| Crystal | Space group | Case | Theory | Remark | Result |
|---|---|---|---|---|---|
| cesium tetrachloromanganate(II) | I4/mmm | - | HISS | not the ground state | net magnetic moment μ 0.7 μB per atom |
| Cu$_2$HfP$_2$ | P-3m1 | ε$_{biax}$ = -1.5% in the (0001) plane | DFT-r2SCAN | - | out-of-plane strain normal to (0001) 1.097 % |
| Cd$_2$AuZn$_3$ | R-3m | ε$_{biax}$ = +1% in the (0001) plane | DFT-PBEsol | - | electronic density of states near the Fermi level (within about 0.2 eV) 0.240 states/eV per atom; average in-plane normal stress (+ tensile, − compressive) 1.263 GPa |
| C$_{48}$H$_{20}$Cl$_4$ | P-1 | - | HSE06+D3(BJ) | - | calculated E$_g$ (direct) 2.817 eV |